{"compound": "pristine TiN(100)", "system": "surface Ti atom (bonded to 5 N, and to F of the adsorbate; level with the adsorbate-free surface's top heavy atom; Ti-N 2.08 to 2.18 Å, Ti-adsorbate F 2.07 Å; one of 2 alike) beside intact adsorbed WF6, surface concentration Γ = 0.86 nm⁻²", "method": "PBEsol ΔSCF on r²SCAN+rVV10 geometries", "remark": "its lab check passed, but had no case like this; its calibration, in a metal, may not carry over", "EB(Ti 2p3/2) (EF = 0, calibrated to one experimental line) [eV]": 454.84}
{"compound": "bare C54-TiSi2(001)", "system": "surface Ti atom (bonded to 8 Si, and to F of the adsorbate; level with the adsorbate-free surface's top heavy atom) beside intact adsorbed CHF3, coverage 0.64 per nm²", "method": "r²SCAN ΔSCF on r²SCAN+rVV10 geometries", "remark": "its lab check passed, but had no case like this; the thin slab distorts; the surface is metastable, as it has a lower form; its calibration, in a metal, may not carry over", "EB(Ti 2p3/2) (EF = 0, calibrated to one experimental line) [eV]": 453.91}